DFT-r2SCAN predicts that hexagonal Ac2Pt3Si [P6/mmm] has a mismatch between the occupied Pt d states and those of Cu of 0.28 eV.